At the DFT (PBEsol) level, a neutral Ge vacancy in CrNiGe (Cmcm) (24-atom cell) shows an average outward displacement of the defect's nearest neighbors of -0.027 Å and a largest host-atom relaxation distance of 0.089 Å.
At the r²SCAN+D3(BJ)-ATM level, a neutral cadmium vacancy in CsK₂CdF₅ (Immm) (cell size N_atoms = 36) shows a total spin magnetic moment of the cell of 2 μ_B and a largest local magnetic moment (spin contribution) of 0.228 μ_B.
At the hybrid DFT (HSE06) level, a (001)-oriented CoSeS surface (P2₁3) (5.6 Å slab) shows a magnetic moment of 0.33 Bohr magnetons per atom.
According to DFT (r2SCAN), Ca₆SeTe₂S₃ (C2) has an incompressibility of 50 GPa.